First-principles data

At the r2SCAN+rVV10 level, monoclinic Cd3AsBrCl2 (space group #6) shows an electron mass (along b) of 0.16 m_e, an electron mass (at 6° from c) of 0.21 m_e and an electron mass (at 6° from the normal to the bc plane) of 0.26 m_e.
According to r2SCAN, monoclinic AlPuNa2H8 (space group #10) has an electron mass (at 6° from a) of 0.60 m_e, an electron mass (along b) of 0.67 m_e and an electron mass (at 6° from the normal to the ab plane) of 3.7 m_e.
According to r2SCAN+rVV10, triclinic C18H14Cl4N2O6 (space group #2) has an electron mass (along a) of 20 m_e.
At the r2SCAN level, rhombohedral CrNa3H6 (space group #148) shows an electron mass (in the ab plane) of 0.90 m_e and an electron mass (along c) of 1.1 m_e.